K2Zn(H2P2O7)2·2H2O [P-1] by r²SCAN -> dE_g/dP 85.9 meV/GPa, theoretical derivative of the band gap with respect to ln V -2.05 eV, theoretical volume deformation potential of the minimum direct band gap -1.99 eV, bulk modulus of elasticity 23.8 GPa
CaCoSn3 [I4mm] by r²SCAN -> resistivity × MFP, worst axis 23.3 ×10⁻¹⁶ Ω m²